Calculated properties

1. Si2GeSn (R-3m): DFT-r2SCAN (remark: without LO-TO splitting) highest phonon wavenumber at q = 0 (without LO–TO splitting) 464 cm⁻¹
2. PtCs2Cl2Br2 (Pmm2), (001) biaxial strain, ε = -3%: DFT-r2SCAN (remark: without LO-TO splitting) highest phonon wavenumber at q = 0 (without LO–TO splitting) 302 cm⁻¹
3. InScY2N4 (Cmmm), -3% uniaxial strain parallel to [010]: DFT-r2SCAN (remark: without LO-TO splitting) highest phonon wavenumber at q = 0 (without LO–TO splitting) 658 cm⁻¹
4. Hg2Cd2SeTe3 (P3m1): Stillinger-Weber (force field) (remark: without LO-TO splitting) highest phonon wavenumber at q = 0 (without LO–TO splitting) 204 cm⁻¹
5. Zn3Cd2SnTe6 (P3m1): DFT-r2SCAN (remark: without LO-TO splitting) highest phonon wavenumber at q = 0 (without LO–TO splitting) 180 cm⁻¹
6. ZnCu2Zr (Fm-3m): PET-MAD-S 1.6 (machine-learned potential) (remark: without LO-TO splitting) highest phonon wavenumber at q = 0 (without LO–TO splitting) 227 cm⁻¹
7. SrYCd4 (I-4m2), on the lattice of SrYGa4: DFT-PBEsol (remark: without LO-TO splitting) highest phonon wavenumber at q = 0 (without LO–TO splitting) 284 cm⁻¹
8. CuZn2 (P4/nmm), at the lattice parameters of Ag2Cu: DFT-HSE06 (remark: without LO-TO splitting) highest phonon wavenumber at q = 0 (without LO–TO splitting) 158 cm⁻¹
9. CdHgZn3S5 (R3m): PET-OMAD-S (machine-learned potential) (remark: without LO-TO splitting) highest phonon wavenumber at q = 0 (without LO–TO splitting) 340 cm⁻¹
10. Lu (P63/mmc), (11-20) biaxial strain, ε = +3%: DFT-r2SCAN (remark: without LO-TO splitting) highest phonon wavenumber at q = 0 (without LO–TO splitting) 114 cm⁻¹
11. CaPtP (P63/mmc): DFT-HSE06 (remark: without LO-TO splitting) highest phonon wavenumber at q = 0 (without LO–TO splitting) 343 cm⁻¹
12. Al2Ga4BP7 (R3m): DFT-r2SCAN (remark: without LO-TO splitting) highest phonon wavenumber at q = 0 (without LO–TO splitting) 724 cm⁻¹
13. TlPt2Ti2Sb (I-42d): DFT-PBEsol (remark: without LO-TO splitting) highest phonon wavenumber at q = 0 (without LO–TO splitting) 256 cm⁻¹
14. AgTeF6 (Fm-3m), (111) biaxial strain, ε = +0.8%: HISS (remark: without LO-TO splitting) highest phonon wavenumber at q = 0 (without LO–TO splitting) 530 cm⁻¹
15. Al2LaC2 (P-3m1): DFT-HSE06 (remark: without LO-TO splitting) highest phonon wavenumber at q = 0 (without LO–TO splitting) 599 cm⁻¹
16. Sc2HfIr2 (P-3m1), +0.75% uniaxial strain along [11-20]: DFT-r2SCAN (remark: without LO-TO splitting) highest phonon wavenumber at q = 0 (without LO–TO splitting) 259 cm⁻¹
17. SnPb2Se2Te (P-3m1), +4.5% equibiaxial strain in (10-10), other strain components zero: DFT-r2SCAN (remark: without LO-TO splitting) highest phonon wavenumber at q = 0 (without LO–TO splitting) 128 cm⁻¹
18. V2MoB6 (P6/mmm): DFT-PBEsol (remark: without LO-TO splitting) highest phonon wavenumber at q = 0 (without LO–TO splitting) 994 cm⁻¹
19. CuRu4Nb3 (I4/mmm), -3.6% equibiaxial strain in (001), other strain components zero: DFT-PBEsol (remark: without LO-TO splitting) highest phonon wavenumber at q = 0 (without LO–TO splitting) 296 cm⁻¹
20. Rb3ScBr6 (R-3): DFT-r2SCAN (remark: without LO-TO splitting) highest phonon wavenumber at q = 0 (without LO–TO splitting) 231 cm⁻¹
21. Ta2Sr3O8 (R-3m), at the lattice parameters of Ba3Ta2O8: DFT-PBEsol (remark: without LO-TO splitting) highest phonon wavenumber at q = 0 (without LO–TO splitting) 830 cm⁻¹
22. Fe4NiCo3 (Im-3m): HSEsol (remark: without LO-TO splitting) highest phonon wavenumber at q = 0 (without LO–TO splitting) 312 cm⁻¹
23. RhAl3 (Cmcm): PET-OMat-S (machine-learned potential) (remark: without LO-TO splitting) highest phonon wavenumber at q = 0 (without LO–TO splitting) 394 cm⁻¹
24. Ta3Fe (P4/mmm): DFT-PBEsol (remark: without LO-TO splitting) highest phonon wavenumber at q = 0 (without LO–TO splitting) 238 cm⁻¹
25. AlGaAsSb (Pmc21): DFT-HSE06 (remark: without LO-TO splitting) highest phonon wavenumber at q = 0 (without LO–TO splitting) 356 cm⁻¹
26. In3GaP3Bi (Cm): MACE-MPA-0 (machine-learned potential) (remark: without LO-TO splitting) highest phonon wavenumber at q = 0 (without LO–TO splitting) 309 cm⁻¹
27. ordered In0.8Al0.2N (R3m), -3% uniaxial strain parallel to [1-100]: PET-OMat-S (machine-learned potential) (remark: without LO-TO splitting) highest phonon wavenumber at q = 0 (without LO–TO splitting) 724 cm⁻¹
28. Pt2Au (P-3m1): DFT-PBEsol (remark: without LO-TO splitting) highest phonon wavenumber at q = 0 (without LO–TO splitting) 160 cm⁻¹
29. GaIn3P3As (Cm), (001) biaxial strain, ε = +1.2%: DFT-r2SCAN (remark: without LO-TO splitting) highest phonon wavenumber at q = 0 (without LO–TO splitting) 341 cm⁻¹
30. YScO3 (R-3): DFT-PBEsol (remark: without LO-TO splitting) highest phonon wavenumber at q = 0 (without LO–TO splitting) 610 cm⁻¹
31. SbSBr (C2/m), at 4 GPa: r2SCAN+D3(BJ) (remark: without LO-TO splitting) highest phonon wavenumber at q = 0 (without LO–TO splitting) 331 cm⁻¹
32. Rh3Ta (P63/mmc): DFT-HSE06 (remark: without LO-TO splitting) highest phonon wavenumber at q = 0 (without LO–TO splitting) 262 cm⁻¹